| Crystal | Symmetry | Functional | Result |
|---|---|---|---|
| Ba3Cu2Fe2O5Se2 | I4/mmm | r²SCAN + SOC | Fe orbital moment for magnetization along the c axis 0.020 μ_B; μ_orb of Fe (spins ∥ [110]) 0.021 μ_B |
| Ni2Pd | Pnma | r²SCAN + SOC | Pd orbital moment for magnetization along the c axis 0.024 μ_B; m_orb(Pd) for M ∥ b 0.026 μ_B |
| Ag2MnTi2S6 | P-31m | r²SCAN + SOC | m_orb(Mn) for M ∥ [−0.01 −0.01 1] 0.004 μ_B; m_orb(Mn) for M ∥ [1 1 0.01] 0.002 μ_B |
| Ti4FeRu3 | Pmmm | r²SCAN + SOC | m_orb(Fe) for M ∥ b 0.018 μ_B; Fe orbital moment for magnetization along the c axis 0.018 μ_B |
| Ba3Fe2IrO9 | P-3m1 | r²SCAN + SOC | Fe orbital moment for magnetization along the c axis 0.020 μ_B; Ir orbital moment for magnetization along the c axis -0.010 μ_B; orbital moment μL of Fe for spins parallel to the a axis 0.019 μ_B; orbital moment μL of Ir for spins parallel to the a axis -0.009 μ_B |
| Mn3FeAs4 | P2/m | r²SCAN + SOC | m_orb(Fe) for M ∥ [0.20 0 1] 0.073 μ_B |
| Cr2Pd6Au | Fmmm | r²SCAN + SOC | m_orb(Cr) for M ∥ b 0.007 μ_B; Cr orbital moment for magnetization along the c axis 0.027 μ_B |
| Y2MnGe2 | C2/m | r²SCAN + SOC | m_orb(Mn) for M ∥ [1 0 0.53] 0.010 μ_B; m_orb(Mn) for M ∥ b 0.008 μ_B |
| Hf4Fe2Ga5 | P2/m | r²SCAN + SOC | m_orb(Fe) for M ∥ [1 0 0.08] 0.044 μ_B |
| Co3Rh2 | Immm | r²SCAN + SOC | m_orb(Rh) for M ∥ b 0.056 μ_B; Rh orbital moment for magnetization along the c axis 0.066 μ_B |
| FeCo4 | R-3m | r²SCAN + SOC | Fe orbital moment for magnetization along the c axis 0.049 μ_B; orbital moment μL of Fe for spins parallel to the a axis 0.050 μ_B |
| Rh2Pt3 | I4/mmm | r²SCAN + SOC | Rh orbital moment for magnetization along the c axis 0.024 μ_B; orbital moment μL of Rh for spins parallel to the a axis 0.030 μ_B |
| Y2Ni4RuGe3 | P-4m2 | r²SCAN + SOC | Ru orbital moment for magnetization along the c axis 0.042 μ_B; orbital moment μL of Ru for spins parallel to the a axis 0.052 μ_B |
| Mn2CoInC | P4/mmm | r²SCAN + SOC | Mn orbital moment for magnetization along the c axis 0.012 μ_B; C orbital moment for magnetization along the c axis -0.002 μ_B; orbital moment μL of Mn for spins parallel to the a axis 0.015 μ_B |
| CrAu3 | I4/mmm | r²SCAN + SOC | Cr orbital moment for magnetization along the c axis -0.027 μ_B; orbital moment μL of Cr for spins parallel to the a axis -0.029 μ_B |
| CrNiAs | Pnma | r²SCAN + SOC | m_orb(Cr) for M ∥ b -0.009 μ_B; m_orb(As) for M ∥ b 0.004 μ_B; orbital moment μL of Cr for spins parallel to the a axis -0.007 μ_B |
| TaCoAs | Pnma | r²SCAN + SOC | Ta orbital moment for magnetization along the c axis -0.026 μ_B; m_orb(Ta) for M ∥ b -0.026 μ_B; m_orb(Co) for M ∥ b 0.062 μ_B |
| RhPtCu2 | R-3m | r²SCAN + SOC | Rh orbital moment for magnetization along the c axis 0.023 μ_B; orbital moment μL of Rh for spins parallel to the a axis 0.055 μ_B |
| NbCrPt2 | P4/mmm | r²SCAN + SOC | Cr orbital moment for magnetization along the c axis 0.008 μ_B; orbital moment μL of Nb for spins parallel to the a axis -0.010 μ_B |
| Rb2MnSnCl6 | Fm-3m | r²SCAN + SOC | μ_orb of Mn (spins ∥ [1 1 −1]) 0.006 μ_B; μ_orb of Mn (spins ∥ [1 −1 0]) 0.006 μ_B |
| Ra2TaMoO6 | Fm-3m | r²SCAN + SOC | Ta orbital moment for magnetization along the c axis -0.009 μ_B; Mo orbital moment for magnetization along the c axis -0.067 μ_B; orbital moment μL of Ta for spins parallel to the a axis -0.001 μ_B; orbital moment μL of Mo for spins parallel to the a axis -0.065 μ_B |
| Na2MnBr2Cl2 | Cmmm | r²SCAN + SOC | m_orb(Mn) for M ∥ [0.17 1 0] 0.013 μ_B; Mn orbital moment for magnetization along the c axis 0.008 μ_B |
| MnNiZn | Imm2 | r²SCAN + SOC | orbital moment μL of Mn for spins parallel to the a axis 0.014 μ_B; m_orb(Mn) for M ∥ b 0.014 μ_B |
| CaNi2Pt | R-3m | r²SCAN + SOC | orbital moment μL of Ni for spins parallel to the a axis 0.028 μ_B |
| MnCoCuGe2 | Pmma | r²SCAN + SOC | m_orb(Mn) for M ∥ b 0.020 μ_B; orbital moment μL of Mn for spins parallel to the a axis 0.013 μ_B |
| Cr2MnIrN | Pmm2 | r²SCAN + SOC | Mn orbital moment for magnetization along the c axis 0.013 μ_B; orbital moment μL of Mn for spins parallel to the a axis 0.020 μ_B |
| Co2RhIr9 | P4/mmm | r²SCAN + SOC | orbital moment μL of Co for spins parallel to the a axis 0.068 μ_B; Co orbital moment for magnetization along the c axis 0.059 μ_B |
| Sr4MnAs4 | P42/nmc | r²SCAN + SOC | Mn orbital moment for magnetization along the c axis 0.026 μ_B; As orbital moment for magnetization along the c axis 0.013 μ_B; orbital moment μL of Mn for spins parallel to the a axis 0.020 μ_B; orbital moment μL of As for spins parallel to the a axis 0.008 μ_B |
| Fe6Zn2C | P4/mmm | r²SCAN + SOC | Zn orbital moment for magnetization along the c axis -0.002 μ_B; orbital moment μL of Zn for spins parallel to the a axis -0.002 μ_B |
| Sc2Mn3Si | P63/mmc | r²SCAN + SOC | m_orb(Sc) for M ∥ b -0.001 μ_B; m_orb(Mn) for M ∥ b 0.009 μ_B; Sc orbital moment for magnetization along the c axis 0.002 μ_B; Mn orbital moment for magnetization along the c axis 0.010 μ_B |
| CsFeCr2O8 | P-3 | r²SCAN + SOC | m_orb(Fe) for M ∥ [1 0.02 0.01] 0.013 μ_B; m_orb(Fe) for M ∥ [0.49 1 0.08] 0.013 μ_B |
| Co2RuIr2 | P-3m1 | r²SCAN + SOC | Ir orbital moment for magnetization along the c axis 0.002 μ_B; orbital moment μL of Ir for spins parallel to the a axis 0.005 μ_B |